Simulation summary

VW5Mo6 [Immm] by PET-OMAD-S (machine-learned potential) -> min. optical phonon freq. at Γ (imag. as negative) 121.9 cm⁻¹
KSrRhH6 [F-43m], (110) surface, 5.4 Å film by LDA -> computed E_gap 3.33 eV
Mn2TiS6 [P-3m1] by r²SCAN+rVV10 -> unit-cell edge length a 3.379 angstrom, c-axis lattice parameter 16.91 angstrom
Pd2Ge [P31m] by MS1 -> average DOS within approximately ±0.4 eV of the Fermi level 0.240 states/eV per atom
Ga4V2Hf(1 0 1) surface [I4/mmm], slab thickness = 16.0 Å by PBEsol -> surface energy 1.73 J/m²
Ti4CN3 [P2/c] by PBEsol -> incompressibility 291 GPa
Al4Cu2Ti(11-20) surface [R3m], slab thickness = 4.2 Å by SG4 -> computed E_gap 0.00 eV
GaAuBa [P2_13] by HISS -> average DOS within approximately ±0.4 eV of the Fermi level 0.286 states/eV per atom